{"compound": "film of Zr3Ge(100) (P4_2/n) on SrPd5(10-10) (P6/mmm)", "method": "r2SCAN+rVV10", "work of separation W_sep [J/m²]": 4.55, "minimum interfacial distance [Å]": 2.43, "contact potential difference [eV]": -1.92}
{"compound": "YH2(110) (Fm-3m)/SnWO4(010) (Pnna)", "method": "r2SCAN+rVV10 with HSE06 band edges", "remark": "this method failed a lab check: a barrier's change between two metals on one substrate", "electron Schottky barrier [eV]": 0.03, "hole Schottky barrier [eV]": 1.75}
{"compound": "film of Si(110) (Fd-3m) on Ca3SiO(100) (Pnma)", "method": "r2SCAN+rVV10", "work of separation W_sep [J/m²]": 1.93, "minimum interfacial distance [Å]": 2.23, "dipole-induced potential shift at the interface [eV]": 2.78}
{"compound": "monolayer PdSe2 on NbSe2", "method": "r2SCAN+rVV10", "unrelaxed interfacial cleavage energy [J/m²]": 0.306, "interfacial separation d_int [Å]": 3.096, "contact work function [eV]": 5.785, "vacuum level shift on adding the 2D layer [eV]": -0.351}
{"compound": "film of SrBi2O4(100) (C2/m) on LiO(11-20) (P6_3/mmc)", "method": "r2SCAN+rVV10", "work of separation W_sep [J/m²]": 0.48, "minimum interfacial distance [Å]": 1.98, "dipole-induced potential shift at the interface [eV]": -0.37}
{"compound": "Zr2Ni(110) (I4/mcm)/TiS2(0001) (P-3m1)", "method": "r2SCAN+rVV10 with HSE06 band edges", "remark": "this method failed a lab check: a barrier's change between two metals on one substrate", "electron Schottky barrier [eV]": 0.23, "hole Schottky barrier [eV]": 0.38}
{"compound": "film of FeCo(110) (Pm-3m) on RuO2(100) (P4_2/mnm)", "method": "r2SCAN+rVV10", "work of separation W_sep [J/m²]": 3.28, "minimum interfacial distance [Å]": 1.90}
{"compound": "CuAlTe2(110) (I-42d) grown on CuInSe2(110) (I-42d)", "method": "hybrid DFT (HSE06)", "valence-band offset (CuAlTe2 minus CuInSe2) [eV]": 0.34}
{"compound": "HfC/diamond(111) contact", "method": "r2SCAN with HSE06 band edges", "remark": "this method failed its lab check", "electron Schottky barrier [eV]": 4.24, "hole Schottky barrier [eV]": 1.06}
{"compound": "TiAl3/ZnSe(001) contact", "method": "DFT (r2SCAN)", "interfacial energy γ [J/m²]": 0.76}
{"compound": "largely disordered LaTa on amorphous ZrO2 with 4.5 O/nm² between them", "method": "DFT (r2SCAN)", "remark": "a learned potential made the glass", "work function Φ of the detached electrode [eV]": 2.817}
{"compound": "a-Al2Zr2O7 on 3C-SiC", "method": "dielectric-dependent PBE0", "remark": "a learned potential made the glass; this method failed its lab check", "calculated insulator bandgap Eg [eV]": 6.334}
{"compound": "film of Bi(0001) (R-3m) on AgGaS2(110) (I-42d)", "method": "r2SCAN+rVV10", "minimum interfacial distance [Å]": 2.87, "dipole-induced potential shift at the interface [eV]": -0.96}
{"compound": "film of ZrIr3(110) (Pm-3m) on BP(110) (F-43m)", "method": "r2SCAN+rVV10", "remark": "this method failed a lab check: work of separation", "work of separation W_sep [J/m²]": 4.09}
{"compound": "film of V2C(111) (Pbcn) on Ag3Sn(001) (Pmmn)", "method": "r2SCAN+rVV10", "work of separation W_sep [J/m²]": 2.76, "minimum interfacial distance [Å]": 2.23, "contact potential difference [eV]": -0.60}
{"compound": "Fm-3m GeTe(100) on Fm-3m CaTe(100)", "method": "r2SCAN+rVV10 with HSE06 band edges", "valence-band offset (GeTe minus CaTe) [eV]": 0.81, "conduction-band offset (GeTe minus CaTe) [eV]": -0.93}
{"compound": "baddeleyite-type ZrO2(111) covered by In(101)", "method": "r2SCAN+rVV10", "equilibrium interface separation deq [Å]": 2.23}
{"compound": "ZrSe2 on PtTeS", "method": "r2SCAN+rVV10 with HSE06 band edges", "conduction-band offset (ZrSe2 minus PtTeS) [eV]": 0.287}
{"compound": "ZnTe/In0.375Al0.625P0.25Sb0.75 on GaSb(110)", "method": "HSE06+SOC", "remark": "this method failed a lab check: barrier for electrons", "conduction-band offset (In0.375Al0.625P0.25Sb0.75 minus ZnTe) [eV]": -0.212}
{"compound": "AgLaOS(001) (P4/nmm) grown on ZnS(110) (F-43m)", "method": "r2SCAN+rVV10 with HSE06 band edges", "valence-band offset (AgLaOS minus ZnS) [eV]": 1.02, "conduction-band offset (AgLaOS minus ZnS) [eV]": 0.01}
{"compound": "P6/mmm NbAu2(10-10) on P-1 HfZrO4(110) [baddeleyite (110)]", "method": "r2SCAN+rVV10", "minimum interfacial distance [Å]": 2.07, "dipole-induced potential shift at the interface [eV]": 1.13}
{"compound": "a-HfO2–crystalline Nb interface", "method": "DFT (r2SCAN)", "remark": "a learned potential made the glass", "work function Φ of the detached electrode [eV]": 4.463, "work of separation with slabs frozen at the interface geometry [J/m²]": 2.729}
{"compound": "P21/m Pt6Si5(001) on P63/mmc SrAgP(10-10)", "method": "r2SCAN+rVV10", "minimum interfacial distance [Å]": 2.30, "dipole-induced potential shift at the interface [eV]": 1.50}
{"compound": "Au(001) on MoB2(10−14) (rhombohedral MoB2 structure)", "method": "r2SCAN+rVV10", "work of separation W_sep [J/m²]": 2.86, "effective work of adhesion min(W_sep, 2γ_metal) [J/m²]": 2.79, "contact angle (CA) [deg]": 0, "equilibrium interface separation deq [Å]": 1.96}